{"formula": "Y₃Ni₄Pb₄", "sg": "#71", "case": "keeping the Y₃Ni₄Ge₄ lattice", "xc": "DFT-PBEsol", "DOS near E_F (about ±0.4 eV) [states/eV per atom]": 0.526}
{"formula": "GaAlNSb", "sg": "#8", "case": "ordered Cm structure with 58% unlike-atom pairs", "xc": "DFT-PBEsol", "remark": "doubtful: a label or description may not fit the structure that was computed", "DOS near E_F (about ±0.4 eV) [states/eV per atom]": 0.232, "energy relative to the ordered Pmc21 structure [meV/atom]": 19.01}